Calculated properties

compound	symmetry	system	method	result
Hf	No. 194	vacancy-assisted Na migration, substitutional on the Hf site, paired with V_Hf	r²SCAN	transition-state sodium magnetic moment 0 Bohr magnetons; V_rel (saddle point) -5.7 Å^3; nearest sodium-hafnium distance at the transition state 3.11 Å
NbB2 (niobium boride)	No. 191	Na diffusing interstitially	r²SCAN	μ(Na) in the lowest-energy state 0 Bohr magnetons; ground-state relaxation volume 22.5 Å^3; shortest Na-B distance in the lowest-energy state 2.08 Å; shortest Na-Nb distance in the lowest-energy state 2.59 Å